First-principles data

Calculations on adsorbed W(CH3)3(CH) on W(110) with RPBE//rev-vdW-DF2 (remark: the same calculation in rev-vdW-DF2 missed its lab check) yield a formation energy referenced to solid W and gas-phase CH4 and H2 of 3.25 eV.
Calculations on a N(i)-O(i) pair in 4H-SiC (4H polytype, charge 0, spin 1/2, about Cs symmetry, nucleus: C with 4 Si at 1.84 to 1.91 Å, 2.67 Å from the atom with the most spin, mean of 2 alike) with PBEsol on HSE06 geometries (remark: this charge is never the stable one) yield a carbon-13 contact hyperfine coupling of 12.1 MHz, a b(¹³C) (where A∥ = a + 2b) of 2.17 MHz and an atomic spin population (Voronoi partitioning) of 0.020 electrons.
Calculations on wurtzite Al0.67Sc0.33N co-doped with Zn (2.08% of cation sites) and Si (2.08% of cation sites) (relaxed lattice parameters and positions (zero stress), one Al30Sc16SiZnN48 SQS, no configurational averaging) with DFT-r2SCAN yield an ε⊥(0) relative to c at fixed strain of 9.53 and an ε33^S (static) of 13.16.
Calculations on Cu migration by the interstitial mechanism in rutile SnO2 (P42/mnm) (path: the lowest for long-range travel along one line, charge +1) with DFT-r2SCAN (remark: not checked against measurements) yield a migration energy Em at ΔV/V0 = -1.5% (hydrostatic) of 0.036 eV, a migration energy Em at ΔV/V0 = +1.5% (hydrostatic) of 0.091 eV, an Em at -2% biaxial (001) in-plane strain of 0.015 eV, an Em at +2% biaxial (001) in-plane strain of 0.121 eV, a migration energy at -1% strain under uniaxial stress along [100], most favorable orientation of 0.060 eV and a migration energy at +1% strain under uniaxial stress along [100], most favorable orientation of 0.071 eV.
Calculations on the reaction N-H* + MoO2Cl2 → N-MoO2Cl* + HCl at a full inhibitor layer of methanesulfonic acid (bound by MeSO3H + NH2* → CH3SO3* + NH3; 3.4 per nm²) on amorphous Si3N4 with 4.3 NH2 and 4.3 NH per 100 Å² of surface (in-plane cell area 1.16 nm², pressure of the gas 10 Pa) with transition-state theory on optB88-vdW//r2SCAN+rVV10 (remark: not checked against measurements; its edge-sharing tetrahedra may be unusually reactive; one patch of a glass that a learned potential made; the slab has a lower form; with estimated vibrations) yield an Arrhenius activation energy for reaction from the adsorbed state (400 °C) of 1.79 eV, a decadic logarithm of the rate coefficient in s⁻¹ for reaction out of the adsorbed state at 400 °C of -0.2, a log10(k_rev/s⁻¹) at 400 °C of 5.4, a log10 of the desorption rate constant of the gaseous product in s⁻¹ at 400 °C of 13.1 and a log10 of the reactive sticking probability at 400 °C of -11.9.
Calculations on SiH3 on clean α-Al2O3(0001) (coverage 0.73 per nm², reacted: split into SiH2 (on O) and H (on Al), 1 Si-H bond opened) with RPBE-D3//r2SCAN+rVV10 (remark: not checked against measurements; other products may be lower) yield a reaction energy for chemisorption from the gas, with reaction at the surface (negative = exothermic) of -1.41 eV.
Calculations on interstitial C in a stack of amorphous Al2O3 between Mo(110) electrodes with 6.2 more O per nm² (in the electrode's outer plane at interface 1, 8.9×10¹³ per cm²) with DFT-r2SCAN (remark: one site in one model; not checked against measurements) yield a formation energy at the electrode's Fermi level (against graphite) of -0.22 eV.
Calculations on an isolated pair of neutral C and Ar atoms (lowest electronic state found, relative to the separate atoms) with scalar-relativistic Hartree-Fock (remark: not checked against measurements) yield an interaction energy ΔE_int at 2.4 Å of 0.312 eV.
With r2SCAN on HSE06 geometries, we obtain for the point defect O(i) in monoclinic HfO2 (#14) (charge -1, spin 1/2, about C1 symmetry, nucleus: O with 1 O at 2.03 Å and 3 Hf at 2.08 to 2.20 Å, 2.03 Å from the atom with the most spin) (remark: this charge is never the stable one) a quadrupolar coupling constant χ of oxygen-17 of -3.91 MHz and an atomic spin population (Voronoi partitioning) of 0.374 electrons.
With r2SCAN with semicore states, we obtain for an O atom (bonded to 2 In, 1 Ga and 1 Zn at 1.87 to 2.56 Å) in low-density a-InGaZnO4 (ρ = 5.24 g/cm³) (quenched, defect-free, sample ID 5) (remark: such values missed their lab check; a learned potential made the glass) an electric quadrupole coupling constant C_Q of the O-17 nucleus of 2.84 MHz.
Calculations on the Σ17 (410)[001] symmetric tilt grain boundary in fluorite NiSi2 with DFT-r2SCAN (remark: a lower structure may exist) yield a shortest Ni–Ni interatomic distance of 2.51 Å, a d_min(Ni-Si) of 2.23 Å and a shortest Si–Si interatomic distance of 2.27 Å.
Calculations on an In atom (bonded to 6 O at 2.10 to 2.30 Å) in amorphous In-Ga-Zn oxide (In:Ga:Zn = 2:1:3) (defect-free, quenched sample 1) with r2SCAN with semicore states (remark: such values missed their lab check, which had only other elements; a learned potential made the glass) yield a ¹¹⁵In quadrupolar coupling constant C_Q of -229 MHz.
With ωB97M-V//ωB97X-D3(BJ), we obtain for gaseous SiCl(NH2)3 (name: triaminochlorosilane) (remark: not checked against measurements) an IP_vert of 9.58 eV and an ionization energy (adiabatic) of 9.00 eV.
With DFT-r2SCAN, we obtain for a free-standing 4.01 nm thick (111) film of Al3Sc (Pm-3m) (17 atomic layers, 300 K, current along [10-1]) (remark: not checked against measurements) a ballistic conductance per unit width at E − EF = -0.2 eV of 21.4 G₀/nm, a ballistic conductance per unit width at E − EF = -0.1 eV of 21.1 G₀/nm, a ballistic conductance per unit width at E − EF = +0.1 eV of 19.7 G₀/nm and a ballistic conductance per unit width at E − EF = +0.2 eV of 19.0 G₀/nm.
Calculations on the reaction [C4H7O]* + Ru(dmbd)(CO)3 → [C4H7O]Ru(dmbd)(CO)2* + CO (Ru(dmbd)(CO)3 = tricarbonyl(2,3-dimethylbutadiene)ruthenium) at a full inhibitor layer of butanal (bound by butanal → C4H7O* + ½ H2; 3.8 per nm²) on clean (0001) facet of Ru (simulation cell cross-section 1.57 nm²) with optB88-vdW//r2SCAN+rVV10 (remark: not checked against measurements; from a constrained structure, not a true saddle; the constraint may raise the top; the products lie above the transition state) yield an apparent activation energy relative to the separated reactants of 1.57 eV.
Calculations on gaseous ZrCl3(OiPr) (name: trichloro(isopropoxo)zirconium) with binary-encounter-Bethe (BEB) theory on Hartree-Fock orbitals with an ωB97M-V threshold (remark: not checked against measurements; Hartree-Fock's electronic state may differ from DFT's) yield a total electron-impact ionization cross section at 100 eV of 21.3 Å², a total electron-impact ionization cross section at 200 eV of 16.9 Å², a total electron-impact ionization cross section at 500 eV of 9.95 Å² and a total electron-impact ionization cross section at 1000 eV of 6.03 Å².
With DFT-PBEsol, we obtain for wurtzite-structure AlN with 8.33% of its cation sites occupied by Sc ((0001) film, biaxial strain ε = -3%, one quasi-random cation arrangement in an Al44Sc4N48 cell) (remark: not checked against measurements) an a of 3.056 Å and a cell parameter c of 5.099 Å.
Calculations on AlCl3 adsorbed on α-cristobalite SiO2(101) with 4.9 OCH3 per nm² (coverage 0.61 per nm², intact) with CCSD(T)-corrected RPA+rSE//r2SCAN+rVV10 (remark: not checked against measurements; counts from the monomer, though the vapour can be largely dimers; at best metastable, as a reacted form is lower in r2SCAN+rVV10) yield an adsorption energy, defined as E(adsorbate/surface) − E(surface) − E(free adsorbate) of -1.63 eV.
With transition-state theory on HSE06//r2SCAN+rVV10 with r2SCAN+rVV10's prefactor, we obtain for a Si adatom on bare AlN(10-10) (remark: the same calculation in r2SCAN+rVV10 missed its lab check on barriers) a hopping rate per path in the second easiest direction at 25 °C of 5.6e-23 s⁻¹, a hopping rate per path in the second easiest direction at 100 °C of 7.2e-16 s⁻¹, a hopping rate per path in the second easiest direction at 250 °C of 9.2e-08 s⁻¹ and a hopping rate per path in the second easiest direction at 400 °C of 0.0029 s⁻¹.
With DFT-PBEsol, we obtain for diffusion of the Ti self-interstitial along the (113) twin boundary in C54 TiSi2 (axes ordered a < b < c) (remark: not checked against measurements) a ΔE_seg (reference: same defect in bulk TiSi2, negative = segregation favored) of -2.97 eV.
With LAK ΔSCF on r2SCAN geometries, we obtain for the O atom (of those within 4 Å) whose 1s level changes most at an O vacancy (charge +2) in amorphous mixed oxide of indium, gallium and zinc in the atomic proportions 3:1:2 (remark: not checked against measurements; a learned potential made the glass; some sites include a lasting rearrangement of the glass) a 1σ of the O 1s CLS (N = 21 sites) of 0.41 eV.
Calculations on the gas-phase silylation TiCpCl3 + SiH4 → Ti(SiH3)CpCl2 + HCl with r2SCAN-D4//ωB97X-D3(BJ) (remark: not checked against measurements) yield an activation enthalpy at 298 K relative to the separated reactants on the singlet surface of 182.0 kJ mol⁻¹.
With PBE0-D3(BJ)/SMD//B3LYP-D4 with no outer waters and a literature proton hydration energy, we obtain for H⁺ release from aqueous [Cd(H2PO4)(H2O)5]⁺ to form dissolved [Cd(HPO4)(H2O)5] (ligand, in any protonation state: phosphate) (remark: the same calculation in ωB97M-V/SMD missed its lab check; the method's mean absolute error on like measurements is 4.1 log units) a −log₁₀ Ka (T = 25 °C) of 8.2.
Calculations on Th at the Ir(111)/α-quartz SiO2(0001) coincidence interface with O-terminated SiO2 (substituting for Ir 0.4 Å from the interface plane, towards the SiO2, one solute atom per 0.83 nm², matched at 13:4 surface cells, rotated by 13.9°, SiO2 strained by -0.4% and -0.4%) with DFT-r2SCAN (remark: not checked against measurements; an idealized interface, with no sites tried inside the SiO2; the partner has distorted; the solute relaxes over 1 Å off that site) yield a solute binding energy relative to a substitutional site in bulk Ir, negative if bound of -7.65 eV.